formula; case; method; remark; segregation energy (mid-slab reference, negative values favourable) [eV per N]
a free-standing (001) film of 6 cation layers cut from antipolar orthorhombic (Pbca) Hf0.5Zr0.5O2; indexed on a 10.0 × 5.2 × 5.1 Å cell, Hf and Zr in alternate planes, bare, doped with 2 N for O and 1 O vacancy per 53 Å² cell, dopants in the outermost cation layer; LDA on r²SCAN+rVV10 geometries; "the same calculation in r2SCAN+rVV10 missed its lab check; includes a lasting rearrangement of the host; the doped film is only metastable with the dopants in the middle; includes a lasting rearrangement of the host with the dopants in the middle; includes a rearrangement of a face with the dopants in the middle"; -0.586